When the first transition state in the aqueous cleavage of the Si-N bond of SiF₃-NHSi(OH)₃ (a cluster model of silicon nitride) by acid hydrolysis with H₃O⁺ (3 further explicit waters, etchant at 1 mol/L, associative path; at this point: Si-O forms) is calculated with ωB97M-V/SMD//B3LYP-D4, the Wiberg bond index of the Si–N bond to the leaving group is 0.80, the partial charge on the central Si from IAO population analysis is 2.02 e, the IAO charge q(N) of the leaving atom is -1.22 e and the Wiberg bond order of the Si–O bond being formed is 0.24.